Calculated properties

crystal, symmetry, system, method, remark, result
zinc-blende silicon carbide, -, "H_C center, q = +1, H relaxed into a vacancy–H_i-like complex, phonon–electron scattering omitted, n_def = 1 × 10^20 cm^-3", HSE06 (partly with r2SCAN force constants) + T-matrix and Boltzmann transport, "the same calculation in r2SCAN missed its lab check on dopants that give free carriers; may not be converged in the phonon mesh; from a small supercell, whose images affect the defect strongly", lattice thermal conductivity at 300 K (with only the defect's mass change) 511 W/(m K)
gallium(III) arsenide, -, "Ca_Ga center, -1 charge state, 1 × 10²⁰ defects per cm³, excluding phonon scattering by free carriers", r2SCAN + T-matrix and Boltzmann transport, this method missed its lab check on dopants that give free carriers; the defect's scattering is probably a little low, lattice thermal conductivity at 300 K (free paths limited by boundaries to 20 nm) 5.41 W/(m K); lattice thermal conductivity at 300 K (free paths limited by boundaries to 100 nm) 9.86 W/(m K); lattice thermal conductivity at 300 K (free paths limited by boundaries to 1000 nm) 14.9 W/(m K)
β-gallium(III) oxide, "C2/m, No. 12", "oxygen vacancies, 3-fold O site with 2 octahedral Ga neighbors, q = 0, defect density 1e20 cm^-3, cell with b < c < a", r2SCAN + T-matrix and Boltzmann transport, this method missed its lab check; a lower structure may have been missed; this charge state may not be the stable one, lattice thermal conductivity at 300 K (along a) 11.5 W/(m K); lattice thermal conductivity at 300 K (along b) 18.2 W/(m K); lattice thermal conductivity at 300 K (perpendicular to a and b) 15.1 W/(m K)
gallium(III) nitride, -, "Ge_Ga center, charge state +1, free-carrier scattering neglected, defect concentration 1 × 10²⁰ cm⁻³, directionally averaged", HSE06 (partly with r2SCAN force constants) + T-matrix and Boltzmann transport, the same calculation in r2SCAN missed its lab check on dopants that give free carriers; the defect's scattering is probably a little low, lattice thermal conductivity at 300 K (free paths limited by boundaries to 20 nm) 20.2 W/(m K); lattice thermal conductivity at 300 K (free paths limited by boundaries to 100 nm) 55.0 W/(m K); lattice thermal conductivity at 300 K (free paths limited by boundaries to 1000 nm) 125 W/(m K)
aluminum nitride, -, "nitrogen vacancies, q = +3, without phonon-carrier scattering, orientational average", r2SCAN + T-matrix and Boltzmann transport, this method missed its lab check on dopants that give free carriers; the defect's scattering is probably a little low; a lower structure may have been missed; this charge state may not be the stable one, lattice thermal conductivity at 300 K (1e17 defects/cm³) 344 W/(m K); lattice thermal conductivity at 300 K (1e18 defects/cm³) 335 W/(m K); lattice thermal conductivity at 300 K (1e19 defects/cm³) 278 W/(m K); lattice thermal conductivity at 300 K (1e20 defects/cm³) 141 W/(m K); lattice thermal conductivity at 300 K (1e21 defects/cm³) 46.1 W/(m K)
wurtzite ZnO, P63mc, "Fe on Zn's site, charge +1, 5 unpaired electrons, no free-carrier scattering, averaged over directions", PBEsol (partly with r2SCAN force constants) + T-matrix and Boltzmann transport, the same calculation in r2SCAN missed its lab check on dopants that give free carriers; the defect's scattering is probably a little low; leaves out scattering by the defect's spin or reorientation, lattice thermal conductivity at 300 K (1e17 defects/cm³) 46.4 W/(m K); lattice thermal conductivity at 300 K (1e18 defects/cm³) 46.3 W/(m K); lattice thermal conductivity at 300 K (1e19 defects/cm³) 46.0 W/(m K); lattice thermal conductivity at 300 K (1e20 defects/cm³) 43.0 W/(m K); lattice thermal conductivity at 300 K (1e21 defects/cm³) 29.8 W/(m K)
indium gallium zinc oxide, "R3m, No. 160", "Zr_In center, ordered structure, charge state +1, phonon-carrier scattering neglected, defect concentration 1×10²⁰ cm⁻³, directionally averaged", PBEsol (partly with r2SCAN force constants) + T-matrix and Boltzmann transport, "the same calculation in r2SCAN missed its lab check on dopants that give free carriers; the change in the bonds probably reaches beyond the atoms calculated; the real, disordered material conducts heat much less well", lattice thermal conductivity at 300 K (with only the defect's mass change) 23.0 W/(m K)
alpha-Al2O3, R-3c, "Mn on Al's site, charge +1, 3 unpaired electrons, no free-carrier scattering, 1e20 defects/cm³, averaged over directions", PBEsol (partly with r2SCAN force constants) + T-matrix and Boltzmann transport, the same calculation in r2SCAN missed its lab check on dopants that give free carriers; the defect's scattering is probably a little low; leaves out scattering by the defect's spin or reorientation, lattice thermal conductivity at 300 K (with only the defect's force-constant change) 35.0 W/(m K)
magnesia, -, "K_Mg center, charge state -1, free-carrier scattering neglected", PBEsol (partly with r2SCAN force constants) + T-matrix and Boltzmann transport, the same calculation in r2SCAN missed its lab check on dopants that give free carriers; the defect's scattering is probably a little low, lattice thermal conductivity at 300 K (1e17 defects/cm³) 54.2 W/(m K); lattice thermal conductivity at 300 K (1e18 defects/cm³) 54.0 W/(m K); lattice thermal conductivity at 300 K (1e19 defects/cm³) 52.4 W/(m K); lattice thermal conductivity at 300 K (1e20 defects/cm³) 43.0 W/(m K); lattice thermal conductivity at 300 K (1e21 defects/cm³) 24.0 W/(m K)
bixbyite indium(III) oxide, -, "Si_In center, In site with S₆ symmetry, charge state +1, free-carrier scattering neglected", r2SCAN + T-matrix and Boltzmann transport, this method missed its lab check on dopants that give free carriers; the defect's scattering is probably a little low, lattice thermal conductivity at 300 K (1e17 defects/cm³) 13.4 W/(m K); lattice thermal conductivity at 300 K (1e18 defects/cm³) 13.4 W/(m K); lattice thermal conductivity at 300 K (1e19 defects/cm³) 13.3 W/(m K); lattice thermal conductivity at 300 K (1e20 defects/cm³) 12.3 W/(m K); lattice thermal conductivity at 300 K (1e21 defects/cm³) 8.71 W/(m K)
aluminum antimonide, -, "N_Sb center, neutral charge state", HSE06 (partly with r2SCAN force constants) + T-matrix and Boltzmann transport, the same calculation in r2SCAN missed its lab check, lattice thermal conductivity at 300 K (1e17 defects/cm³) 68.3 W/(m K); lattice thermal conductivity at 300 K (1e18 defects/cm³) 65.5 W/(m K); lattice thermal conductivity at 300 K (1e19 defects/cm³) 51.3 W/(m K); lattice thermal conductivity at 300 K (1e20 defects/cm³) 27.1 W/(m K); lattice thermal conductivity at 300 K (1e21 defects/cm³) 10.4 W/(m K)
diamond (carbon), -, "F_C center, +1 charge state, 1 × 10²⁰ defects per cm³, excluding phonon scattering by free carriers", HSE06 (partly with r2SCAN force constants) + T-matrix and Boltzmann transport, "the same calculation in r2SCAN missed its lab check on dopants that give free carriers; from a small supercell, whose images affect the defect strongly", lattice thermal conductivity at 300 K (free paths limited by boundaries to 20 nm) 63.6 W/(m K); lattice thermal conductivity at 300 K (free paths limited by boundaries to 100 nm) 168 W/(m K); lattice thermal conductivity at 300 K (free paths limited by boundaries to 1000 nm) 319 W/(m K)
monoclinic ZrO2, P21/c, "As on Zr's site, charge -1, no free-carrier scattering, averaged over directions", PBEsol (partly with r2SCAN force constants) + T-matrix and Boltzmann transport, the same calculation in r2SCAN missed its lab check on dopants that give free carriers; the defect's scattering is probably a little low; the host's anharmonic force constants fit less well than usual, lattice thermal conductivity at 300 K (1e17 defects/cm³) 10.7 W/(m K); lattice thermal conductivity at 300 K (1e18 defects/cm³) 10.7 W/(m K); lattice thermal conductivity at 300 K (1e19 defects/cm³) 10.6 W/(m K); lattice thermal conductivity at 300 K (1e20 defects/cm³) 9.82 W/(m K); lattice thermal conductivity at 300 K (1e21 defects/cm³) 6.71 W/(m K)
indium(III) phosphide, -, "H_P center, charge state 0, off-center H resembling a vacancy-interstitial pair, defect density 1e20 cm⁻³", PBEsol (partly with r2SCAN force constants) + T-matrix and Boltzmann transport, the same calculation in r2SCAN missed its lab check, lattice thermal conductivity at 300 K (free paths limited by boundaries to 20 nm) 3.00 W/(m K); lattice thermal conductivity at 300 K (free paths limited by boundaries to 100 nm) 5.28 W/(m K); lattice thermal conductivity at 300 K (free paths limited by boundaries to 1000 nm) 8.63 W/(m K)
rutile SnO2, P42/mnm, "Si on Sn's site, neutral, 1e20 defects/cm³, averaged over directions", r2SCAN + T-matrix and Boltzmann transport, this method missed its lab check, lattice thermal conductivity at 300 K (with only the defect's mass change) 40.7 W/(m K); lattice thermal conductivity at 300 K (with only the defect's force-constant change) 40.1 W/(m K)
boron nitride, "F-43m, No. 216", "Sn_B center, charge state +1, free-carrier scattering neglected", HSE06 (partly with r2SCAN force constants) + T-matrix and Boltzmann transport, "the same calculation in r2SCAN missed its lab check on dopants that give free carriers; the defect's scattering is probably a little low; from a small supercell, whose images affect the defect strongly", lattice thermal conductivity at 300 K (1e17 defects/cm³) 897 W/(m K); lattice thermal conductivity at 300 K (1e18 defects/cm³) 854 W/(m K); lattice thermal conductivity at 300 K (1e19 defects/cm³) 689 W/(m K); lattice thermal conductivity at 300 K (1e20 defects/cm³) 322 W/(m K); lattice thermal conductivity at 300 K (1e21 defects/cm³) 82.0 W/(m K)
wurtzite beryllia, "P6₃mc, No. 186", "P_O center, charge state q = 0, spin S = 1/2, defect density 1×10²⁰ cm⁻³", HSE06 (partly with r2SCAN force constants) + T-matrix and Boltzmann transport, "the same calculation in r2SCAN missed its lab check; leaves out scattering by the defect's spin or reorientation; the change in the bonds probably reaches beyond the atoms calculated; from a small supercell, whose images affect the defect strongly", lattice thermal conductivity at 300 K (perpendicular to c) 144 W/(m K); lattice thermal conductivity at 300 K (along c) 161 W/(m K)
zinc-blende AlP, F-43m, "F on P's site, neutral, F relaxed off the site, like an interstitial beside a vacancy, 1e20 defects/cm³", r2SCAN + T-matrix and Boltzmann transport, this method missed its lab check, lattice thermal conductivity at 300 K (free paths limited by boundaries to 20 nm) 9.88 W/(m K); lattice thermal conductivity at 300 K (free paths limited by boundaries to 100 nm) 17.7 W/(m K); lattice thermal conductivity at 300 K (free paths limited by boundaries to 1000 nm) 28.2 W/(m K)